First-principles data

At the HSE06 hybrid DFT level, the (100) face of MgAuZn2 (space group I4/mmm) (4.0 Å film) (remark: doubtful) shows a DOS within ~0.2 eV of E_F of 0.275 states/eV per atom.
According to rev-vdW-DF2, ScPtAg (space group P4/nmm) has a DOS within ~0.2 eV of E_F of 0.531 states/eV per atom.
According to r2SCAN meta-GGA, the (11-20) face of Cs2TcF6 (space group P-3m1) (6.2 Å film) (remark: doubtful: the average over energy may be far from the value at the Fermi level itself, and can even change the other way) has a DOS within ~0.2 eV of E_F of 1.807 states/eV per atom.
At the WC level, the (11-20) face of SrLaZn2Si2 (space group P-3m1) (6.3 Å film) shows a DOS within ~0.2 eV of E_F of 0.612 states/eV per atom.
At the vdW-DF-cx level, the (0001) surface of Pt2AuAg3 (space group P-3m1) (14.1 Å film) (remark: doubtful) shows a DOS within ~0.2 eV of E_F of 0.386 states/eV per atom.
At the r2SCAN meta-GGA level, a (100) film of LaCoNiP2 (about 8 Å thick, with Gd for the outermost La) shows a DOS within ~0.2 eV of E_F of 0.498 states/eV per atom, a spin polarization P close to the Fermi level of 3.32 % and a maximum local spin moment of 6.843 μ_B.
At the GGA-PBEsol level, the (010) face of Cu2InSe2S (space group Cc) (11.7 Å film) shows a DOS within ~0.2 eV of E_F of 0.610 states/eV per atom.
At the GGA-PBEsol level, the (100) face of SrMg2InSn (space group I4mm) (11.7 Å film) shows a DOS within ~0.2 eV of E_F of 0.335 states/eV per atom.
According to vdW-DF2, CuZnBi (space group Cmcm) has a DOS within ~0.2 eV of E_F of 0.335 states/eV per atom.
According to HSE06 hybrid DFT, the (101) surface of TaMo3 (space group P4/nmm) (9.2 Å film) has a DOS within ~0.2 eV of E_F of 0.600 states/eV per atom.
At the GGA-PBEsol level, the (10-11) face of Ta3Nb4Co6 (space group R-3m) (4.2 Å film) shows a DOS within ~0.2 eV of E_F of 1.354 states/eV per atom, a spin polarization P close to the Fermi level of -0.65 % and a maximum local spin moment of 0.640 μ_B.
According to HSE06 hybrid DFT, the (11-20) surface of Ti4InSbN2 (space group P-6m2) (6.3 Å film) has a DOS within ~0.2 eV of E_F of 0.393 states/eV per atom.
According to GGA-PBEsol, the (100) face of BaCu8P4 (space group P-1) (5.0 Å film) has a DOS within ~0.2 eV of E_F of 0.518 states/eV per atom.
At the HSE06 hybrid DFT level, Mg4Pd5Au (space group P4/mmm) shows a DOS within ~0.2 eV of E_F of 0.231 states/eV per atom.
At the GGA-PBEsol level, Ti3Mo5 (space group C2/m) shows a DOS within ~0.2 eV of E_F of 1.056 states/eV per atom, a Voigt–Reuss–Hill shear modulus of 62.06 GPa, a Young's modulus (Voigt–Reuss–Hill average) of 169.5 GPa, a Hill-averaged Poisson ratio of 0.366, a polycrystalline longitudinal elastic wave velocity v_l of 5.894 km/s and a transverse sound velocity v_t of the polycrystalline aggregate of 2.713 km/s.
At the HSE06 hybrid DFT level, the (100) surface of TiNi2Cu (space group Pmmn) (6.3 Å film) shows a DOS within ~0.2 eV of E_F of 0.293 states/eV per atom.
According to vdW-DF-C09, the (001) face of ZrTiN (space group C2/m) (14.8 Å film) has a DOS within ~0.2 eV of E_F of 0.944 states/eV per atom.
According to DFT-LDA, the (001) face of MgAgBi (space group P4/nmm) (6.9 Å film) has a DOS within ~0.2 eV of E_F of 0.332 states/eV per atom.
At the HISS level, a (110)-oriented film of ZrTiPd2 (about 13 Å thick (on the ordered crystal's own axes)) shows a DOS within ~0.2 eV of E_F of 0.675 states/eV per atom.
According to WC, TiAg2Cu3Al4 (space group Cm) has a DOS within ~0.2 eV of E_F of 0.524 states/eV per atom.
According to DFT-LDA, Hf3N2 (space group R-3c) has a DOS within ~0.2 eV of E_F of 0.373 states/eV per atom.
At the GGA-PBEsol level, Hf2TaC2N (space group P3m1) shows a DOS within ~0.2 eV of E_F of 0.269 states/eV per atom, a Voigt–Reuss–Hill shear modulus of 193.6 GPa, a Young's modulus (Voigt–Reuss–Hill average) of 473.0 GPa, a C11 of 531.1 GPa, a C12 of 145.7 GPa and a C13 of 173.3 GPa.
At the r2SCAN meta-GGA level, the (10-10) surface of Li2BaMg2Si2 (space group R-3m) (5.2 Å film) shows a DOS within ~0.2 eV of E_F of 0.353 states/eV per atom.
At the optB88-vdW level, LaTaSi3 (space group P63/mmc) shows a DOS within ~0.2 eV of E_F of 0.421 states/eV per atom.
According to GGA-PBEsol, the (110) face of Fe2Ni3Cu (space group P4/mmm) (3.5 Å film) has a DOS within ~0.2 eV of E_F of 1.195 states/eV per atom, a spin polarization P close to the Fermi level of -61.33 % and a maximum local spin moment of 2.913 μ_B.
At the TASK level, the (001) surface of Zr2Ag4Zn3 (space group Fmmm) (13.4 Å film) shows a DOS within ~0.2 eV of E_F of 0.506 states/eV per atom.
According to HSE06 hybrid DFT, the (110) face of FeAl (space group Imma) (9.6 Å film) has a DOS within ~0.2 eV of E_F of 0.232 states/eV per atom, a spin polarization P close to the Fermi level of 6.16 % and a maximum local spin moment of 3.203 μ_B.
At the HSE06 hybrid DFT level, the (0001) face of Pt3Te2 (space group R32) (10.6 Å film) shows a DOS within ~0.2 eV of E_F of 0.365 states/eV per atom.
At the TM level, the (11-20) face of IrB3 (space group P63/mmc) (7.3 Å film) shows a DOS within ~0.2 eV of E_F of 0.437 states/eV per atom.
At the optB88-vdW level, the (100) face of Ir3RhAl4 (space group I4/mmm) (10.6 Å film) (remark: doubtful) shows a DOS within ~0.2 eV of E_F of 0.327 states/eV per atom.
According to r2SCAN+D4+SOC, a two-dimensional structure of InBi2Se4 (space group R-3m) (2 layers) has a DOS within ~0.2 eV of E_F of 0.587 states/eV per atom.
According to MS0, BaPtPdIn2 (space group P4/nmm) (remark: doubtful) has a DOS within ~0.2 eV of E_F of 0.601 states/eV per atom.